Calculated properties

Crystal; Symmetry; Functional; Formation energy from the elements [eV per atom]; lab value
rhombohedral antimony selenide; R-3m, no. 166; PET-MAD-S 1.6+D3(BJ) (machine-learned potential); -0.29; Sb2Se3 (phase not stated): formation enthalpy -133 kJ/mol (298.15 K, derived from enthalpy of mixing at 935 K, liquid mixing calorimetry)
1T-tin diselenide; -; PBE+D3(BJ); -0.37; formation enthalpy -124.7 kJ/mol (298 K)